{"formula": "α-AlF3", "sg": "R-3c", "case": "interstitial B", "xc": "DD-RSH-CAM", "minimum B–F interatomic distance in charge state +3 [angstrom]": 1.31, "minimum B–F interatomic distance in charge state +1 [angstrom]": 1.42, "minimum B–F interatomic distance in charge state 0 [angstrom]": 1.27, "minimum B–F interatomic distance in charge state -1 [angstrom]": 1.35, "minimum B–F interatomic distance in charge state -3 [angstrom]": 1.51}